Calculated properties

MgLa2Zn (P4/mmm), (110) surface, 8.0 Å film / r²SCAN+SOC (remark: doubtful) / density of states within about 0.2 eV of the Fermi energy 0.960 states/eV per atom
TiNb3C2N2 (I4/mmm), (100) surface, 10.9 Å film / HISS / density of states within about 0.2 eV of the Fermi energy 0.303 states/eV per atom
Hf3RuCu2 (P4/mmm), (101) surface, 9.1 Å film / DFT (r2SCAN) / density of states within about 0.2 eV of the Fermi energy 0.877 states/eV per atom
Ag2 Mg1 Sr1 Zn2 (P-3m1), (11-20) facet, 4.5 Å thick / DFT (r2SCAN) (remark: doubtful) / density of states within about 0.2 eV of the Fermi energy 0.588 states/eV per atom
Nb8 Ni1 (I4/mmm), (110) facet, 13.5 Å thick / hybrid DFT (HSE06) / density of states within about 0.2 eV of the Fermi energy 0.922 states/eV per atom
Al5 Co1 (P-3m1), (11-20) facet, 8.4 Å thick / hybrid DFT (HSE06) (remark: doubtful) / density of states within about 0.2 eV of the Fermi energy 0.359 states/eV per atom
Hf2ZrNi (P4/mmm), (110) surface, 11.2 Å film / HSE12 / density of states within about 0.2 eV of the Fermi energy 0.627 states/eV per atom
Pd1 Se1 Te1 (P2₁/m) / HSE12s / density of states within about 0.2 eV of the Fermi energy 0.367 states/eV per atom
GdNiAl (P-62m) / PBEsol+SOC / density of states within about 0.2 eV of the Fermi energy 0.793 states/eV per atom / largest local spin magnetic moment μ_spin 6.774 μB / maximum absolute local orbital moment 0.038 μB
Nb1 O4 V1 (C2/m), (110) facet, 11.0 Å thick / DFT (PBEsol) / density of states within about 0.2 eV of the Fermi energy 0.482 states/eV per atom / spin polarisation near the Fermi level 97.56 % / largest local spin magnetic moment μ_spin 1.432 μB
Ni3 O6 Tl1 (C2/m), (010) facet, 4.2 Å thick / r²SCAN+rVV10 / density of states within about 0.2 eV of the Fermi energy 0.820 states/eV per atom
B1 N1 Zr2 (Cmcm), (001) facet, 4.8 Å thick / DFT (r2SCAN) / density of states within about 0.2 eV of the Fermi energy 0.545 states/eV per atom